First-principles data

r2SCAN meta-GGA gives Hf$_2$NbNi in P4/mmm, No. 123 a bare intraband plasma frequency ħω_p of 4.70 eV, a smallest principal value of unscreened ħω_p of 3.37 eV, a lowest bulk plasmon energy of 18.63 eV, a −Re(ε)/Im(ε) at a wavelength of 633 nm of 0.63, an α$_s$ (opaque sample) of 33 % and a fraction of daylight transmitted by a 10-nm-thick film of 26 %. r2SCAN meta-GGA predicts that Y$_5$Ru$_4$Pt in P4/mmm, No. 123 has a bare intraband plasma frequency ħω_p of 5.36 eV, a smallest principal value of unscreened ħω_p of 5.22 eV, a lowest bulk plasmon energy of 11.59 eV, a −Re(ε)/Im(ε) at a wavelength of 633 nm of 0.28, an α$_s$ (opaque sample) of 40 % and a fraction of daylight transmitted by a 10-nm-thick film of 37 %. r2SCAN meta-GGA predicts that ScHfZnAl in P4mm, No. 99 has a bare intraband plasma frequency ħω_p of 2.56 eV, a smallest principal value of unscreened ħω_p of 2.00 eV, a lowest bulk plasmon energy of 15.29 eV, an α$_s$ (opaque sample) of 44 %, a fraction of daylight transmitted by a 10-nm-thick film of 19 % and a hyperbolic window width of 0.00 eV. r2SCAN meta-GGA gives Hf$_2$MoAl in P4/mmm, No. 123 a bare intraband plasma frequency ħω_p of 4.32 eV, a smallest principal value of unscreened ħω_p of 3.52 eV, a lowest bulk plasmon energy of 19.02 eV, an α$_s$ (opaque sample) of 47 %, a fraction of daylight transmitted by a 10-nm-thick film of 20 % and a hyperbolic window width of 0.00 eV. r2SCAN meta-GGA predicts that Y$_2$Zn$_3$Ge in Fmmm, No. 69 has a bare intraband plasma frequency ħω_p of 3.56 eV, a smallest principal value of unscreened ħω_p of 3.06 eV, a lowest bulk plasmon energy of 14.19 eV, a −Re(ε)/Im(ε) at a wavelength of 633 nm of 0.11, an α$_s$ (opaque sample) of 46 % and a fraction of daylight transmitted by a 10-nm-thick film of 35 %. r2SCAN meta-GGA predicts that ThIr$_2$Ge$_2$ in P4/nmm, No. 129 has a bare intraband plasma frequency ħω_p of 3.53 eV, a smallest principal value of unscreened ħω_p of 1.86 eV, a lowest bulk plasmon energy of 17.75 eV, an α$_s$ (opaque sample) of 49 %, a fraction of daylight transmitted by a 10-nm-thick film of 28 % and a hyperbolic window width of 0.00 eV. r2SCAN meta-GGA predicts that Sc$_2$Hf$_6$Zr in C2/m, No. 12 has a bare intraband plasma frequency ħω_p of 2.92 eV, a smallest principal value of unscreened ħω_p of 2.60 eV, a lowest bulk plasmon energy of 15.85 eV, a −Re(ε)/Im(ε) at a wavelength of 633 nm of 0.08, an α$_s$ (opaque sample) of 41 % and a fraction of daylight transmitted by a 10-nm-thick film of 24 %. r2SCAN meta-GGA gives LaRhPdIn in P$\bar{6}$m2, No. 187 a bare intraband plasma frequency ħω_p of 3.89 eV, a smallest principal value of unscreened ħω_p of 2.88 eV, a lowest bulk plasmon energy of 10.39 eV, a −Re(ε)/Im(ε) at a wavelength of 633 nm of 0.10, an α$_s$ (opaque sample) of 41 % and a fraction of daylight transmitted by a 10-nm-thick film of 30 %. r2SCAN meta-GGA predicts that Sc$_7$Au$_3$N$_2$ in Cmmm, No. 65 has a bare intraband plasma frequency ħω_p of 2.37 eV, a smallest principal value of unscreened ħω_p of 1.58 eV, a lowest bulk plasmon energy of 12.68 eV, an α$_s$ (opaque sample) of 53 %, a fraction of daylight transmitted by a 10-nm-thick film of 32 % and a hyperbolic window width of 0.00 eV. r2SCAN+U predicts that Sr$_2$MnPtO$_6$ in I4/m, No. 87 has a bare intraband plasma frequency ħω_p of 2.38 eV, a smallest principal value of unscreened ħω_p of 1.08 eV, an α$_s$ (opaque sample) of 66 %, a fraction of daylight transmitted by a 10-nm-thick film of 63 %, a hyperbolic window width of 0.53 eV and an average interband ε₂ between 800 and 2500 nm of 7.0. r2SCAN meta-GGA predicts that Ca$_2$Cu$_4$Ga$_3$ in Cmce, No. 64 has a bare intraband plasma frequency ħω_p of 4.70 eV, a smallest principal value of unscreened ħω_p of 4.65 eV, a lowest bulk plasmon energy of 12.89 eV, a −Re(ε)/Im(ε) at a wavelength of 633 nm of 1.3, an α$_s$ (opaque sample) of 26 % and a fraction of daylight transmitted by a 10-nm-thick film of 33 %. r2SCAN meta-GGA predicts that Ca3Ga2Si2 in C2/m has a bare intraband plasma frequency ħω_p of 2.99 eV, a smallest principal value of unscreened ħω_p of 2.05 eV, a lowest bulk plasmon energy of 13.18 eV, an α$_s$ (opaque sample) of 55 %, a fraction of daylight transmitted by a 10-nm-thick film of 35 % and a hyperbolic window width of 0.24 eV.